First-principles data

Compound & Symmetry & System & Theory & Result \\
\hline
TaMnIrPt & Pmmm & 193Ir Mössbauer spectrum & r²SCAN & isomeric shift of iridium referred to Ir metal 0.62 mm/s \\
Sr$_2$YHfO$_6$ & P2$_1$/c & - & r²SCAN & 4d-projected electron count per Y site in the occupied bands 1.2; yttrium 4d band centre (filled states only, Fermi level at zero) -2.02 eV; 5d-projected electron count per Hf site in the occupied bands 1.7; hafnium 5d band centre (filled states only, Fermi level at zero) -2.44 eV; 2p-projected electron count per O site in the occupied bands 5.0; oxygen 2p band centre (filled states only, Fermi level at zero) -1.41 eV \\
RbI$_3$ (rubidium triiodide) & Pnma & - & r²SCAN & r2SCAN band gap without spin-orbit coupling 1.99 eV \\
V$_2$W$_2$Cr & C2/m & - & r²SCAN & net magnetic moment μ 0.00 μB/atom \\
Ca$_3$Ag$_2$In & Cmmm & - & r²SCAN & g(E$_F$) 0.49 per eV per atom \\
Na$_2$CuAuTe$_2$ & P-6m2 & - & r2SCAN+rVV10 & ε$_2$^inter(3 eV) 6.9; ε$_2$^inter(5 eV) 8.1 \\
PbCo$_3$(P$_2$O$_7$)$_2$ & P2$_1$/c & - & r2SCAN+U & electron effective mass m$_n$* (density of states) 26 mₑ; 300 K effective density of conduction-band states N$_C$ 3.3e+21 per cm³; energy separation to the next conduction band of the same spin 0.00 eV; hole effective mass 20 mₑ; m*$_{DOS}$,h 12 mₑ; VB effective density of states at 300 K 1e+21 per cm³ \\
EuTiSiO$_5$ & C2/c & - & r²SCAN & mean atomic volume 12.0 A^3/atom \\
C$_8$H$_{12}$F$_6$N$_4$O$_6$S$_2$Zn & P-1 & - & r2SCAN+rVV10 & 3d-projected electron count per Zn site in the occupied bands 9.9; band center ε_3d − E$_{VBM}$ of occupied Zn states -4.60 eV; 2p-projected electron count per C site in the occupied bands 2.4; band center ε_2p − E$_{VBM}$ of occupied C states -5.19 eV; 2p-projected electron count per O site in the occupied bands 4.9; band center ε_2p − E$_{VBM}$ of occupied O states -3.54 eV \\
Ag$_2$BiSnTe$_4$ & P2/m & - & r2SCAN+rVV10 & elastic modulus c$_{11}$ 84.9 GPa; elastic modulus c$_{12}$ 38.4 GPa; elastic modulus c$_{13}$ 46.8 GPa; elastic modulus c$_{22}$ 91.5 GPa; elastic modulus c$_{23}$ 45.0 GPa; elastic modulus c$_{33}$ 82.8 GPa \\
La$_4$IrIn & C2/c & - & r²SCAN & ΔE$_f$ -0.55 eV/atom \\
TiPt$_2$Zn & Pmmn & - & r²SCAN & ΔE$_f$ -0.90 eV/atom \\
Hf2AuGa3 & Cm & - & r²SCAN & ε$_1$ at 633 nm 6.4; imaginary part of the dielectric function at 633 nm 20 \\
Cr$_2$ZrTaO$_8$ & Cmmm & - & r2SCAN+U & ε$_2$^inter(0.5 eV) 2.4; ε$_2$^inter(0.75 eV) 4.2; ε$_2$^inter(1 eV) 1.7; ε$_2$^inter(1.25 eV) 0.68; ε$_2$^inter(1.5 eV) 1.0; ε$_2$^inter(2 eV) 0.35 \\
Mg2Nb2VO8 & C2/c & - & r2SCAN+U & mean atomic volume 11.2 A^3/atom \\
VWIr6 & P-6m2 & - & r²SCAN & resistivity × MFP, worst axis 13.4 ×10⁻¹⁶ Ω m² \\